Calculations on the recoil ejection of H from the surface of amorphous Si2N2O with 1.7 NH2, 3.4 OH and 3.4 NH per 100 Å² (hydrogen at the very top of the slab, attached through 1 H–N bond, recoiling perpendicularly outward, 0 K, 1.18 nm² cell) with r2SCAN molecular dynamics (remark: not checked against measurements; a learned potential made the glass; from the kinematics of one elastic head-on hit from behind, so not a sputtering threshold) yield a He ion energy at which the maximum energy transfer equals the threshold recoil energy of 8.56 eV, a Ne ion energy at which the maximum energy transfer equals the threshold recoil energy of 30.4 eV, an Ar ion energy at which the maximum energy transfer equals the threshold recoil energy of 57.3 eV, a Kr ion energy at which the maximum energy transfer equals the threshold recoil energy of 117 eV, a Xe ion energy at which the maximum energy transfer equals the threshold recoil energy of 182 eV and a minimum incident electron energy to transfer the threshold recoil energy of 2.52 keV.

Calculations on a C atom (bonded to 4 Si at 1.83 to 1.91 Å; 2.2 Å from the defect's centre; 2.2 Å into the 4H-SiC from the interface) at interstitial H (charge -1; 3.7 Å into the 4H-SiC from the interface) in a stack of nitrided SiO2/4H-SiC(11-20) with HSE06 ΔSCF (remark: atoms' shifts narrowly missed their lab check; one small model of the interface) yield a change in the same atom's C 1s binding energy on introducing the defect of -0.70 eV.

With ωB97M-V/C-PCM//B3LYP-D4, we obtain for HF attack with H3O⁺ on the Ge-Ge bond of Ge(GeH3)2(OH)-GeH3 in aqueous solution (germanium cluster model) (3 more explicit waters, c(etchant) = 1 mol/L, etchant preassembled, direct reaction with no adduct, alternative to the lowest route found) (remark: this method missed its lab check; ωB97M-V's barriers for Ge and SiGe are far above those from measured etch rates) an overall free-energy barrier ΔG‡ (25 °C, largest climb from the reactants or any earlier minimum) of 170.8 kJ mol⁻¹.

Calculations on the band of the bend of OH bonded to Ga and W (mixed with the symmetric Ga-O stretch of OH bonded to Ga and W; the 2nd highest in wavenumber of 3 such; one mode per cell) at the reacting site after the step O-WF5* + H2O → O-WF4(OH)* + HF (earlier: WF6 binds at O-H and loses F as HF) on a-InGaZnO4 (6.9 OH/nm²) (1.2 nm² supercell) with rev-vdW-DF2 (remark: such values missed their lab check in r2SCAN+rVV10; one small patch, and a learned potential made the glass; the product may have lower forms) yield a band position (harmonic approximation) of 676 cm^-1.